Simulation summary

ALD surface step HCOOH* + F* → HCOO* + HF* on Mo(110) with 10.7 nm⁻² of preadsorbed F, cell cross-section 1.12 nm^2 | RPBE//rev-vdW-DF2 (remark: an adsorbed state may be short-lived; the layer rearranges into a higher form than its reference, and a lower one may exist; the layer has a lower arrangement that the search missed) | reverse activation barrier from the separately adsorbed products: 0.51 eV